Computed values

hydroxyl-terminated bixbyite In2O3(111) with 3.4 bridging OH groups per square nanometer, surface O atom (bonded to In, and to Ta of the adsorbate; 0.3 Å above the adsorbate-free surface's top heavy atom) beside the adsorbed product of the step O-H* + Ta(NMe2)5 → O-Ta(NMe2)4* + HNMe2, coverage 0.56 per nm² | r2SCAN+rVV10 (remark: the product may have lower forms) | interatomic distance between bonded O and In atoms: 2.17 Å | O–Ta bond length to the adsorbate: 1.82 Å